Task: estimate the r²SCAN molecular dynamics result for one impact of a neutral 25 eV Ar atom on initially bare TiN(100), after 11.2 exchanges per nm² of N for 2 O (incident along the normal, on a line that passes 1.72 Å from O 0.4 Å above the top and 1.61 Å from O 0.2 Å above the top, slab at 0 K, at the moment of the greatest force on the projectile) (remark: one trajectory, not a mean).
Answer: force acting on the projectile 38.8 eV/Å, internuclear distance between the projectile and the closest Ti atom 1.63 Å, height of the topmost host atom minus that of the projectile -0.75 Å and Ek(projectile) 6.94 eV

Task: estimate the r²SCAN molecular dynamics result for one impact of a neutral 50 eV Ar atom on bare MgO(100) (incident along the normal, aimed at a point 0.1 Å from the highest atom, which is O, on a line that passes 0.09 Å from O at the top and 0.10 Å from Mg 2.1 Å below the top, slab at 0 K, at the moment of the greatest force on the projectile) (remark: one trajectory, not a mean).
Answer: force acting on the projectile 33.9 eV/Å, internuclear distance between the projectile and the closest O atom 1.36 Å, height of the topmost host atom minus that of the projectile -0.94 Å and Ek(projectile) 22.73 eV

Task: estimate the r²SCAN molecular dynamics result for one impact of a neutral 25 eV He atom on clean (100) surface of tungsten (normal incidence, aim line 1.21 Å off one topmost W and 1.58 Å off a second topmost W, 0 K, frame of greatest force on the projectile) (remark: one trajectory, not a mean).
Answer: force acting on the projectile 64.0 eV/Å, internuclear distance between the projectile and the closest W atom 1.09 Å and Ek(projectile) 1.15 eV

Task: estimate the r²SCAN molecular dynamics result for one impact of a neutral 25 eV Ar atom on chlorine-terminated germanium (100) in the 2×1 reconstruction (one Cl at each end of every dimer) (impinging along the normal 0.1 Å from the top atom (Cl), path 0.10 Å from Cl raised 2.0 Å above the top and 0.69 Å from Ge at the top, 0 K substrate, snapshot at maximum force on the projectile) (remark: one trajectory, not a mean).
Answer: force acting on the projectile 36.8 eV/Å, internuclear distance between the projectile and the closest Cl atom 1.57 Å, height of the topmost host atom minus that of the projectile -3.30 Å and Ek(projectile) 4.03 eV